First-principles data

* intermetallic V2Co3 (space group P2_1/m, no. 11): AM05 density of states within about 0.4 eV of the Fermi level 1.281 states/eV per atom
* platinum zinc aluminum silicide (Pt2Zn4AlSi) (space group P-6m2, no. 187), (11-20)-oriented surface, slab thickness = 6.3 Å: r2SCAN density of states within about 0.2 eV of the Fermi level 0.344 states/eV per atom
* Ga4AsSb3 (space group I-42m, no. 121): r2SCAN lattice constant a 6.026 Å, lattice constant c 11.99 Å
* indium gallium aluminum phosphide (InGaAl2P4) (space group I-4, no. 82), neutral indium interstitial, 32-atom supercell: PBEsol computed widest gap near the Fermi level 0.247 eV, computed gap between filled and empty levels 0.000 eV
* intermetallic Nb2TaAu2 (space group Fmmm, no. 69): HSE06 volume 17.5 Å³/atom
* intermetallic Au8In (space group I4/mmm, no. 139): HSE06 computed band gap 0.00 eV
* In3Al2P4Sb (space group Cm), neutral In vacancy (site 3 of 3), 30-atom cell, from the pure elements: r2SCAN defect formation energy 4.38 eV
* intermetallic CoNi3Cu2Al6 (space group Amm2, no. 38), gallium atom occupying an aluminum lattice site (next to 6 Al, 2 Cu and 6 Ni), 1 out of 12: r2SCAN substitution energy 0.59 eV